Calculated properties

## p(2×2)-reconstructed clean Si(100) with buckled dimers, one impact of a neutral 25 eV Ar atom, incident along the normal, on a line that passes 1.31 Å from Si 0.7 Å below the top and 0.90 Å from Si 1.4 Å below the top, slab at 0 K
RPBE on r2SCAN geometries results
remark: not checked against measurements; one trajectory, not a mean
post-impact energy of the relaxed slab and all species leaving it, kinetic energy excluded, with respect to the original slab and the isolated projectile: 1.92 eV

## free-standing Hf0.5Zr0.5O2 slab (parent phase: polar orthorhombic Pca21, orientation: (111), cation layers: 6), polar axis c, Hf and Zr in alternate planes, 1×2 cell, with 2 × (OH⁻ added on the positive face and H⁺ added on the negative face), doped with 2 Y for Hf and 1 O vacancy per 91 Å² cell, dopants in the middle layers
r2SCAN+rVV10 results
remark: not checked against measurements
energy of solution of cubic bixbyite Y2O3 with formation of monoclinic HfO2: 0.682 eV per Y

## amorphous indium-gallium oxide (1:2 In:Ga), O atom (bonded to 2 In and 2 Ga; 2.51 Å from the defect) at an O vacancy (charge +2; the missing O was bonded to 1 In and 2 Ga; nearest metals Ga at 2.1 Å, Ga at 2.2 Å, In at 2.9 Å, In at 3.3 Å and Ga at 3.4 Å)
DFT-r2SCAN results
remark: not checked against measurements; a learned potential made the glass; without the cell's charged background, about 0.2 eV higher per unit of positive charge; with the core hole its sign may differ
initial-state O 1s core-level binding energy shift relative to the O average in the defect-free film: 0.66 eV
initial-state chemical shift of the O 1s XPS binding energy from the same atom's defect-free value: 0.70 eV

## amorphous In-Ga-Zn-O (In:Ga:Zn = 2:1:1), O atom (neighbours In at 2.07 Å (which has 4 O), In at 2.16 Å (5 O), In at 2.20 Å (5 O), In at 2.30 Å (4 O); 2.46 Å from the defect) at an O vacancy holding two H (charge 0; as two H on metals; the missing O was bonded to 3 In; nearest metals In at 1.9 Å, In at 2.1 Å, In at 2.3 Å, In at 3.1 Å and Ga at 3.4 Å)
HSE06 on r2SCAN geometries results
remark: such values missed their lab check; a learned potential made the glass
¹⁷O C_Q: -1.89 MHz
EFG asymmetry parameter η: 0.78

## H-covered GaN(0001), with one Sc atom in the nearest like top site that isn't bonded to the site, reaction H* + H* → H2(g) (recombinative desorption) at two neighbouring top atoms (Ga-H and Ga-H), H on three top atoms in four, 1.05 nm² cell
RPBE//r2SCAN+rVV10 results
remark: r2SCAN+rVV10 missed its lab check on barriers; the saddle may be that of another motion
activation energy from an intermediate: 3.05 eV
reverse barrier relative to an intermediate state: 0.26 eV

## bare monoclinic HfO2(-111), reaction SiH3* → SiH2* + H* (further dissociation; following SiH3(NiPr2) → SiH3* + NiPr2*; the grafted Si is bonded to one O of the surface), 1.31 nm² cell
transition-state theory on HSE06-D3(BJ)//r2SCAN+rVV10 results
remark: not checked against measurements
lg(k/s⁻¹) for passage through the transition state at 100 °C: 2.2
lg(k/s⁻¹) for passage through the transition state at 200 °C: 4.3
lg(k/s⁻¹) for passage through the transition state at 300 °C: 5.6
lg(k/s⁻¹) for passage through the transition state at 400 °C: 6.5

## gallium(III) phosphide, silicon–hydrogen defect pair (Si_{Ga}–H_{i}), charge +1, spin 1/2, about C3v symmetry, nucleus: Ga with 4 P at 2.34 to 2.35 Å, 2.34 Å from the atom with the most spin, mean of 3 alike
DD-PBE0 on HSE06 geometries results
remark: this charge is never the stable one; the isotropic part lacks core polarization
isotropic hyperfine parameter a(⁶⁹Ga): -26.3 MHz
⁶⁹Ga anisotropic hyperfine parameter b (A∥ = a + 2b): -1.23 MHz

## (Mg, Ti) co-doped layered hexagonal AlN with 8.33% Mg and 8.33% Ti on the cation sites, layers held flat, clamped to the wurtzite phase's (0001) plane at +2% biaxial strain, one quasi-random Al40Mg4Ti4N48 cell
DFT-r2SCAN results
remark: not checked against measurements
relative energy (wurtzite film = 0): 191.4 meV per formula unit

## otherwise clean Ge(001)-(2×1) surface, reaction SiH2CH3* → SiH2* + CH3* (decomposition of an adsorbed fragment; the group's CH3 moves to a surface Ge atom that is two bonds from its site, and its Si atom bonds to a surface Ge atom that is two bonds from its site) at the two atoms of one dimer (Ge-SiH2CH3 and Ge-H), 2.56 nm² cell
RPBE//r2SCAN+rVV10 results
remark: not checked against measurements; the reference surface relaxed to a lower form
reaction energy to the product, at the best site found: 0.12 eV

## addition reaction RuOF4 + HI → Ru(OH)F4I in the gas phase
ωB97X-D3(BJ) results
remark: spin-contaminated
entropy of activation at 298 K and 1 bar (singlet pathway, from separated reactants): -136.9 J/(mol K)
ΔZPVE from the separated reactants to the singlet TS: -3.3 kJ mol⁻¹

## Hf0.75Zr0.25O2:Ge (6.25 cat%) in the monoclinic P21/c phase, stress-free, one quasi-random Hf23Zr7Ge2O64 cell
DFT-HSE06 results
mean strain-clamped static permittivity, electronic plus ionic: 18.1
smallest principal static relative permittivity, strain-clamped: 15.7
intermediate principal clamped static permittivity ε^S: 18.4
largest principal static εr at constant strain: 20.1

## alpha-gallium(III) oxide in R-3c, rhombohedral, fluorine on the oxygen site (F_{O}), charge +1
r2SCAN + T-matrix results
remark: not checked against measurements; the defect's scattering is probably a little low; a charged defect's resonance can depend on the cell's size
lowest resonance frequency in phonon scattering from the phase shifts, including broad resonances: 6.7 THz

## RuAl in Pm-3m, Be migration by the vacancy mechanism, on Ru's site, paired with a vacancy of Ru
DFT-r2SCAN results
remark: not checked against measurements
impurity–vacancy binding energy (positive if attractive): 0.29 eV

## 4H-silicon carbide in P6_3mc, hexagonal, carbon–vacancy defect pair (C_{Si}–v_{Si}), on the hexagonal site of Si and the quasi-cubic site of Si, net spin 3 μB at charge -1 and 2 μB at charge -2
DFT-r2SCAN results
remark: the spin is unsure
generalized coordinate change ΔQ, charge states -1/-2: 0.62 amu^½ Å
largest atom displacement on changing charge state, -1/-2: 0.05 Å

## α-Al2O3 in R-3c, Pd on Al's site, charge -1, spin 1, about C3 symmetry, nucleus: Pd with 6 O at 2.07 to 2.18 Å, part of the defect and with the most spin
r2SCAN on HSE06 geometries results
integrated spin magnetization in the atom's Voronoi volume: 1.342 electrons

## amorphous In-Ga-Zn-O (In:Ga:Zn = 5:1:6), O atom (bonded to 2 Ga and 1 Zn; 2.73 Å from the defect) at interstitial H (charge -1; as a hydroxyl; nearest metals Ga at 2.4 Å, In at 2.5 Å, Ga at 2.5 Å, Zn at 2.6 Å and Zn at 2.6 Å)
LAK on r2SCAN geometries results
remark: such values missed their lab check; a learned potential made the glass; it may ionize in a larger cell; metals trap two of the electrons, and in HSE06 such forms are almost never as stable as charge +1; includes a lasting rearrangement of the glass
¹⁷O C_Q: 4.81 MHz

## β-Si3N4(0001) with 6.0 NH2 and 6.0 NH per nm², reaction N-H* + Si(nPr)Cl3 → N-Si(nPr)Cl2* + HCl (first ligand exchange), 1.50 nm² cell
rev-vdW-DF2//r2SCAN+rVV10 results
remark: r2SCAN+rVV10 missed its lab check on barriers
activation barrier, largest rise from a minimum to a saddle: 0.57 eV
ETS − E(separated reactants): 0.10 eV

## hcp Ru Σ7 (0001) twist grain boundary containing In, most stable site, one solute atom per 1.33 nm²
DFT-r2SCAN results
shortest In-Ru distance from the solute: 2.65 Å
Bader charge of solute In: 0.55 e
V_Vor(In solute): 15.2 Å3

## tungsten(VI) oxide in P2_1/c, monoclinic, silver interstitial (Ag_{i})
DFT-HSE06 results
remark: a lower state may be missing; a charge may not be stable; this method missed its lab check on levels
emission linewidth at 300 K for electron capture by the +2 charge state: 0.64 eV

## low-density amorphous InGaZnO4 (4.75 g/cm³), O atom (bonded to 1 In, 1 Ga and 2 Zn; 2.62 Å from the defect) at an O vacancy holding two H (charge 0; as two H on metals; the missing O was bonded to 2 In, 1 Ga and 1 Zn; nearest metals In at 2.0 Å, Ga at 2.3 Å, Zn at 2.6 Å, In at 2.6 Å and Zn at 3.5 Å)
HSE06 on r2SCAN geometries results
remark: such values missed their lab check; a learned potential made the glass; includes a lasting rearrangement of the glass
¹⁷O C_Q: -2.65 MHz

## ScAl7N8 in Cm, monoclinic, calcium on the aluminum site (Ca_{Al}), an ordered alloy, on the 2a site with 4 N neighbours at a mean 1.91 Å
r2SCAN with HSE06 band edges + a polaron self-interaction correction results
remark: this method missed its lab check on levels
zero-phonon line for electron capture in charge state 0: 3.98 eV
E_rel (e⁻ capture at q = 0): 0.67 eV
mean phonon energy Eph for capture of an electron by the 0 charge state: 75 meV
lower bound on the Huang–Rhys factor S for electron capture in charge state 0: 9.0
classical electron capture barrier for charge state 0: 4.05 eV
emission linewidth at 300 K for electron capture by the 0 charge state: 0.56 eV

## MgO in Fm-3m, vacancy of O, net spin 0 μB at charge +2 and 1 μB at charge +1
DD-r2SCAN results
remark: such values missed their lab check
emission linewidth at 0 K for electron capture by the +2 charge state: 0.71 eV
emission bandwidth at 0 K for hole capture by a center of charge +1: 0.70 eV

## Mo_Al near the a-Al2O3/a-InGaZnO4 interface, 0.6 Å into the amorphous Al2O3 from interface 2, at a site bonded to 4 O
DFT-r2SCAN results
remark: one site in one model; one charge is only metastable; includes a wider rearrangement of the stack; not converged with the cell's size; the same calculation in HSE06 missed its lab check
+2/+1 CTL referenced to the VBM of amorphous InGaZnO4: 2.20 eV

## gaseous ScCl3(NMe3), name: trichloro(trimethylamine)scandium
binary-encounter-Bethe (BEB) theory on G0W0 levels//ωB97X-D3(BJ) results
remark: not checked against measurements
total ionization cross section at an incident electron energy of 100 eV: 23.9 Å²
total ionization cross section at an incident electron energy of 200 eV: 18.7 Å²
total ionization cross section at an incident electron energy of 500 eV: 10.9 Å²
total ionization cross section at an incident electron energy of 1000 eV: 6.55 Å²

## cadmium telluride in F-43m, cubic, brittle cleavage parallel to the (100) crystallographic plane, cut between atomic planes 1.64 Å apart, with Te outermost on one side and Cd on the other
DFT-r2SCAN results
remark: on a k-mesh that may miss the band edges
theoretical band-gap energy at an unrelaxed cleavage opening of 0.15 Å: 1.10 eV
theoretical band-gap energy at an unrelaxed cleavage opening of 0.3 Å: 1.00 eV
theoretical band-gap energy at an unrelaxed cleavage opening of 0.45 Å: 0.86 eV
theoretical band-gap energy at an unrelaxed cleavage opening of 0.6 Å: 0.67 eV
theoretical band-gap energy at an unrelaxed cleavage opening of 0.8 Å: 0.39 eV
theoretical band-gap energy at an unrelaxed cleavage opening of 1 Å: 0.00 eV

## gallium antimonide in F-43m, cubic, in tension along [111], other stresses relaxed
RPBE results
remark: the same calculation in r2SCAN missed its lab check; in r2SCAN an instability sets in before the peak
ideal tensile strength σ_ideal at the first Cauchy stress maximum: 7.19 GPa

## TiN(111), with a full layer of O in the places of the next N, and H on one O in three, Ta atom (bonded to H and 5 Cl) of intact adsorbed TaCl5, coverage 1.08 per nm²
PBEsol ΔSCF on r2SCAN+rVV10 geometries results
remark: its lab check passed, but had no case like this; an idealized termination; its calibration, in a metal, may not carry over; a bond of the surface opens; less sure for a transition metal in a compound
Ta 4f7/2 core-level binding energy (CLBE, Fermi-level reference, aligned to one measured peak): 24.91 eV

## appearance of Cl⁺ from gaseous ZnCl(NC4H8) under electron impact (co-products: Zn(NC4H8) + 2 e⁻), ligand: pyrrolidino
CCSD(T)//ωB97X-D3(BJ) results
remark: not checked against measurements
thermodynamic threshold energy at 0 K: 17.55 eV

## (Ca, Zr) co-doped layered hexagonal AlN with 16.7% Ca and 16.7% Zr on the cation sites, layers held flat, clamped to the wurtzite phase's (0001) plane at +1% biaxial strain, one quasi-random Al32Ca8Zr8N48 cell
HSE06 on r2SCAN+rVV10 geometries results
remark: not checked against measurements
relative energy (wurtzite film = 0): 249.1 meV per formula unit

## ZnSe in F-43m, interstitial Cu at the Zn core of the 30° Shockley partial, Burgers vector 1/6⟨112⟩, line along ⟨110⟩, glide plane (111), core structure: glide set, unreconstructed, one defect per 16.0 Å of line
DFT-r2SCAN results
Cu nearest-neighbour distance at the dislocation core (q = +1): 2.44 Å
Löwdin atomic charge of Cu at the dislocation core (defect charge state +1): 0.59 e
distance of the lowest-energy site from the dislocation core centre, charge state +1: 8.6 Å
excess Voronoi volume of its most stable site in the clean dislocation core, for charge state +1: 1.5 %

## aluminum nitride, boron–silicon defect pair (B_{Al}–Si_{Al}), charge 0, spin 1/2, about C1 symmetry, nucleus: Al with 4 N at 1.89 to 1.94 Å, 3.09 Å from the atom with the most spin
r2SCAN on HSE06 geometries results
remark: the isotropic part lacks core polarization
²⁷Al isotropic hyperfine coupling constant: 31.3 MHz
²⁷Al dipolar hyperfine coupling b (A∥ = a_iso + 2b): 1.90 MHz

## Ni2Al3 in P-3m1, trigonal, lanthanum diffusion by exchange with a vacancy, on Al's site, paired with a vacancy of Al
PBEsol on r2SCAN geometries results
remark: the same calculation in r2SCAN missed its lab check
activation energy for diffusion with a frozen-in vacancy concentration: -0.28 eV